Within rev-vdW-DF2//r2SCAN+rVV10, a neutral Al atom on C's site in adsorbate-free diamond(001)-2×1 (in-plane supercell area 1.01 nm²) (remark: r2SCAN+rVV10 missed its lab check; its electronic state is in doubt) is found to have an energy change on moving the atom from the ninth layer to the top layer of -6.13 eV, a segregation energy from layer 9 to layer 3 (between dimer rows), negative if favorable of -2.61 eV and an E_seg(9→6), negative = favourable of -0.20 eV.
A neutral Bi atom on Si's site in clean Si(001)-(2×1) surface, ε_xx = ε_yy = +1.5% (in-plane supercell area 2.44 nm²) was studied in HSE06-D3(BJ)//r2SCAN+rVV10 (remark: r2SCAN+rVV10 missed its lab check; its electronic state is in doubt; the reference's carrier lies at the surface, so it depends on that one's depth), where its energy change on moving the atom from the ninth layer to the top layer equals -2.01 eV, its E(layer 2) − E(layer 9) equals -0.56 eV, its segregation energy from layer 9 to layer 3 (between dimer rows), negative if favorable equals -0.44 eV, its ΔE_seg (L9 → L3, sub-dimer-row site), <0 favourable equals -0.04 eV, its energy change on moving the atom from the ninth to the fourth layer, between dimer rows equals -0.40 eV and its segregation energy to the 4th atomic layer from the 9th, under a dimer row (negative = energetically favored) equals -0.22 eV.
Within r2SCAN+rVV10, a neutral N atom on Si's site in clean Si(001)-(2×1) surface, ε_xx = ε_yy = +1.5% (in-plane supercell area 2.44 nm²) (remark: this method missed its lab check; includes a rearrangement of the surface) is found to have an energy change on moving the atom from the ninth layer to the top layer of -2.49 eV, a segregation energy from layer 9 to layer 3 (between dimer rows), negative if favorable of 0.15 eV, a ΔE_seg (L9 → L3, sub-dimer-row site), <0 favourable of -1.43 eV, an energy change on moving the atom from the ninth to the fourth layer, between dimer rows of 0.10 eV, a segregation energy to the 4th atomic layer from the 9th, under a dimer row (negative = energetically favored) of -1.79 eV and an E_seg(9→6), negative = favourable of 0.06 eV.
A neutral N atom on Ge's site in clean Ge(001)-2×1, strained by −3.0% in its plane (1.20 nm² cell) was studied in HSE06-D3(BJ)//r2SCAN+rVV10 (remark: r2SCAN+rVV10 missed its lab check; its electronic state is in doubt; may include the trapping of the dopant's carrier), where its energy change on moving the atom from the ninth layer to the top layer equals -1.96 eV, its segregation energy from layer 9 to layer 3 (between dimer rows), negative if favorable equals -0.02 eV, its energy change on moving the atom from the ninth to the fourth layer, between dimer rows equals 0.07 eV, its segregation energy to the 4th atomic layer from the 9th, under a dimer row (negative = energetically favored) equals -0.96 eV and its E_seg(9→6), negative = favourable equals -0.13 eV.